Calculated properties

MnNi14Sn (P4/mmm)
functional: SOGGA
near-Fermi-level density of states (DOS, window half-width ≈ 0.4 eV): 1.379 states/eV per atom
spin polarization ratio near the Fermi energy: -40.25 %
maximum atom-resolved spin moment: 3.194 μB

PtPd$_2$Nb$_2$ (Cmcm)
functional: r²SCAN
near-Fermi-level density of states (DOS, window half-width ≈ 0.4 eV): 0.696 states/eV per atom
mixing energy relative to Nb$_2$Pt$_3$ and Nb$_2$Pd$_3$ in the I4/mmm structure: 18.36 meV atom⁻¹

Y$_5$Si$_3$ (I4/mcm), neutral V$_\text{Si}$ (10-fold site), 32-atom supercell
functional: r²SCAN+D3(BJ)
near-Fermi-level density of states (DOS, window half-width ≈ 0.4 eV): 1.010 states/eV per atom

GaCuSc (Pnma)
functional: LDA
near-Fermi-level density of states (DOS, window half-width ≈ 0.4 eV): 0.606 states/eV per atom

Mo3VS7Te (Pm), Br substituting for S (site 7 of 7), 1 in 14
functional: rVV10
near-Fermi-level density of states (DOS, window half-width ≈ 0.4 eV): 0.280 states/eV per atom

Ba2CaTaO6 (C2/m)
functional: r²SCAN-L
near-Fermi-level density of states (DOS, window half-width ≈ 0.4 eV): 0.883 states/eV per atom

Sc$_3$Si$_5$ (P31m), Al$_\text{Si}$ (6-fold site), 1 out of 15
functional: HSE06
near-Fermi-level density of states (DOS, window half-width ≈ 0.4 eV): 0.282 states/eV per atom

Cr4CuSnSe8 (I-4m2), point defect Cl_Se (next to 3 Cr and 1 Cu), 1 of 16 replaced
functional: r²SCAN
near-Fermi-level density of states (DOS, window half-width ≈ 0.4 eV): 0.240 states/eV per atom
spin polarization ratio near the Fermi energy: 49.33 %
total spin magnetic moment of the cell: 24.82 μB
maximum atom-resolved spin moment: 3.243 μB

In$_2$Pd$_7$Sr$_3$ (C2/m), neutral V$_\text{Pd}$ (6-fold site), 36-atom supercell
functional: r²SCAN
near-Fermi-level density of states (DOS, window half-width ≈ 0.4 eV): 0.420 states/eV per atom

AlIn$_2$Sc$_3$ (P4/mmm)
functional: mBEEF
near-Fermi-level density of states (DOS, window half-width ≈ 0.4 eV): 0.756 states/eV per atom

Cs2PdAuO4 (Amm2), neutral Pd vacancy, 32-atom cell
functional: HSE06
near-Fermi-level density of states (DOS, window half-width ≈ 0.4 eV): 0.394 states/eV per atom

HfTiZnN (Cmcm)
functional: PBEsol
near-Fermi-level density of states (DOS, window half-width ≈ 0.4 eV): 0.442 states/eV per atom
Voigt–Reuss–Hill shear modulus: 110.6 GPa
modulus of elasticity (Hill average): 272.8 GPa
polycrystalline Poisson's ratio ν (Hill average): 0.233
speed of sound (longitudinal, polycrystalline): 5.788 km s⁻¹
speed of sound (shear waves, polycrystal): 3.416 km s⁻¹

MgRhSb (F-43m), Sn substituting for Mg, 1 in 8
functional: PBEsol
near-Fermi-level density of states (DOS, window half-width ≈ 0.4 eV): 0.561 states/eV per atom

Pt$_2$La$_3$ (R$\bar{3}$), neutral V$_\text{La}$ (10-fold site), 30-atom supercell
functional: r²SCAN+SOC
remark: doubtful: a label or description may not fit the structure that was computed
near-Fermi-level density of states (DOS, window half-width ≈ 0.4 eV): 0.847 states/eV per atom

Al$_7$Cu (Cm), In$_\text{Al}$ (next to 8 Al and 4 Cu), 1 out of 42
functional: PBEsol
near-Fermi-level density of states (DOS, window half-width ≈ 0.4 eV): 0.353 states/eV per atom

Al$_3$CuRu$_2$ (P4/mmm), neutral Al$_\text{Cu}$, 24-atom supercell
functional: PBEsol
near-Fermi-level density of states (DOS, window half-width ≈ 0.4 eV): 0.365 states/eV per atom

CaPt3P (I4mm), neutral P interstitial, 25-atom cell
functional: PBEsol
near-Fermi-level density of states (DOS, window half-width ≈ 0.4 eV): 0.435 states/eV per atom

ordered Sr$_{0.5}$Ca$_{1.5}$Zn (P4mm)
functional: HSE03
near-Fermi-level density of states (DOS, window half-width ≈ 0.4 eV): 0.727 states/eV per atom

Al$_2$CuIr$_2$CrZr$_2$ (P$\bar{4}$m2)
functional: r²SCAN
near-Fermi-level density of states (DOS, window half-width ≈ 0.4 eV): 0.301 states/eV per atom
spin polarization ratio near the Fermi energy: 50.37 %
maximum atom-resolved spin moment: 3.321 μB

Ni$_2$TiHfGe$_4$ (P4mm), neutral Ti$_\text{i}$, 32-atom supercell
functional: HSE06
near-Fermi-level density of states (DOS, window half-width ≈ 0.4 eV): 0.473 states/eV per atom

AlGaNAs (Pmn2$_1$), Zn$_\text{Al}$, 1 out of 8
functional: rev-vdW-DF2
near-Fermi-level density of states (DOS, window half-width ≈ 0.4 eV): 0.063 states/eV per atom

AuNi$_4$Ti (F$\bar{4}$3m)
functional: HSE06
near-Fermi-level density of states (DOS, window half-width ≈ 0.4 eV): 0.454 states/eV per atom

Ge6Si3C (Cm)
functional: WC
near-Fermi-level density of states (DOS, window half-width ≈ 0.4 eV): 0.070 states/eV per atom

Al$_7$NiRu$_6$ (R$\bar{3}$), Ge$_\text{Al}$ (next to 1 Ni and 7 Ru), 1 out of 14
functional: PBEsol
near-Fermi-level density of states (DOS, window half-width ≈ 0.4 eV): 0.642 states/eV per atom